DFT results

SevenNet-0 (machine-learned potential) predicts that ScIr2Ge (I4/mmm) has an elastic modulus C11 of -2.85 GPa, an elastic modulus C12 of 385.7 GPa, an elastic modulus C13 of 187.2 GPa, an elastic modulus C33 of 239.7 GPa, an elastic modulus C44 of 10.71 GPa and a frequency of the highest optical mode at Γ in the computed cell of 201.1 cm^-1. PET-OMAD-S (machine-learned potential) gives TaRhCu (I4mm) an elastic modulus C11 of 221.4 GPa, an elastic modulus C12 of 242.2 GPa, an elastic modulus C13 of 148.0 GPa, an elastic modulus C33 of 389.2 GPa, an elastic modulus C44 of 87.52 GPa and a frequency of the highest optical mode at Γ in the computed cell of 226.9 cm^-1. SevenNet-l3i5 (machine-learned potential) gives LaFe2Sn2 (I4/mmm) an elastic modulus C11 of 89.87 GPa, an elastic modulus C12 of 57.31 GPa, an elastic modulus C13 of 73.58 GPa, an elastic modulus C33 of 117.8 GPa, an elastic modulus C44 of -104.7 GPa and a frequency of the highest optical mode at Γ in the computed cell of 209.7 cm^-1. SevenNet-0+D3(BJ) (machine-learned potential) predicts that Cs2LaReN4 (I-4, no. 82) has an elastic modulus C11 of 73.29 GPa, an elastic modulus C12 of 21.28 GPa, an elastic modulus C13 of 30.69 GPa, an elastic modulus C33 of 28.32 GPa, an elastic modulus C44 of 0.17 GPa and a frequency of the highest optical mode at Γ in the computed cell of 906.5 cm^-1.